DFT results

Crystal, Space group, Case, Functional, Remark, Result
Ca1 Ga2, "P63/mmc, No. 194", "(10-10) slab, 11.7 Å slab", PBE, "doubtful: the cells may differ in a second way, such as a distortion that only some of them made, so their differences needn't come from the stated change", mean density of states in a window of roughly ±0.2 eV centred on EF 0.649 states/eV per atom
ordered In0.4Ga0.2Al0.4As, "R3m, No. 160", "(11-20) slab, 8.3 Å slab", PBEsol+D3(BJ), -, calculated minimum direct band gap 1.397 eV
Ga1 Sn3 Zr5, "P63/mcm, No. 193", -, MS2, doubtful: it includes the strain energy of another functional's geometry, heat of formation -0.79 eV/atom
4H-silicon carbide, -, "B_C (site 2 of 2), substituted fraction x = 1/16", r2SCAN, doubtful: it includes the strain energy of another functional's geometry, substitution energy 2.39 eV